Calculated properties

GGA-PBE run on orthorhombic Pd₄Co₂Si₃ (Amm2, No. 38), spins ferromagnetic finished: formation energy = -0.54 eV atom⁻¹
SevenNet-l3i5 (machine-learned potential) run on rhombohedral In₄AlSb₅ (R3m, No. 160) finished: formation energy = -0.12 eV atom⁻¹
LDA run on HfGeO4 (P-4m2) finished: formation energy = -2.71 eV atom⁻¹
PBE+D3(BJ) run on cubic LiMgF₃ (Pm-3m, No. 221) finished: formation energy = -3.14 eV atom⁻¹
GGA-PBE run on rhombohedral In₅PSb₄ (R3m, No. 160) finished: formation energy = -0.11 eV atom⁻¹
r²SCAN run on monoclinic TaNbO₅ (Pm, No. 6) (remark: doubtful: it includes the strain energy of another functional's geometry) finished: formation energy = -3.01 eV atom⁻¹
MACE-MPA-0 (machine-learned potential) run on tetragonal Pt₈In₂Te (P4/mmm, No. 123) finished: formation energy = -0.30 eV atom⁻¹
SevenNet-0 (machine-learned potential) run on orthorhombic GeBi₂SeTe₃ (Imm2, No. 44) finished: formation energy = -0.17 eV atom⁻¹
LDA run on tetragonal SrPbTi₂O₆ (P4/mmm, No. 123) (remark: doubtful: it includes the strain energy of another functional's geometry) finished: formation energy = -3.20 eV atom⁻¹
PET-MAD-S 1.6 (machine-learned potential) run on trigonal Al₄N₃As (P3m1, No. 156) (remark: doubtful: it includes the strain energy of another functional's geometry) finished: formation energy = -0.79 eV atom⁻¹
PET-OMAD-S (machine-learned potential) run on tetragonal Si₂CGe (P-4m2, No. 115) finished: formation energy = 0.21 eV atom⁻¹
r²SCAN run on TiGe2 (Cmcm) finished: formation energy = -0.41 eV atom⁻¹
revPBE run on D019 Ti₃In (P6₃/mmc, No. 194) (remark: doubtful: it includes the strain energy of another functional's geometry) finished: formation energy = -0.11 eV atom⁻¹
rev-vdW-DF2 run on orthorhombic WMoS₄ (Pmma, No. 51) finished: formation energy = -1.00 eV atom⁻¹
GGA-PBE run on Zr2AlN (P63/mmc) (remark: doubtful: it includes the strain energy of another functional's geometry) finished: formation energy = -1.12 eV atom⁻¹
GGA-PBEsol run on trigonal InGaAs₂ (P3m1, No. 156) (remark: doubtful: it includes the strain energy of another functional's geometry) finished: formation energy = -0.21 eV atom⁻¹
GGA-PBEsol run on cubic IrPt (Pm-3m, No. 221) finished: formation energy = 0.42 eV atom⁻¹
SevenNet-l3i5 (machine-learned potential) run on Sc6NiTe2 (P-62m) finished: formation energy = -0.70 eV atom⁻¹
GGA-PBEsol run on monoclinic HfVS₄ (P2₁/m, No. 11) finished: formation energy = -1.14 eV atom⁻¹
GGA-PBEsol run on orthorhombic CrW₃C₂N₂ (Fmm2, No. 42) finished: formation energy = -0.37 eV atom⁻¹
WC run on Mn6O (P-31m) finished: formation energy = -0.25 eV atom⁻¹
PET-OMat-S+D3(BJ) (machine-learned potential) run on orthorhombic Pd₃Nb₂Te₈ (Pbam, No. 55) finished: formation energy = -0.40 eV atom⁻¹
GGA-PBEsol run on trigonal Cd₂PCl (P3m1, No. 156) finished: formation energy = -0.34 eV atom⁻¹
GGA-PBEsol run on orthorhombic HfAg₅Sn₂ (Pmm2, No. 25) finished: formation energy = -0.04 eV atom⁻¹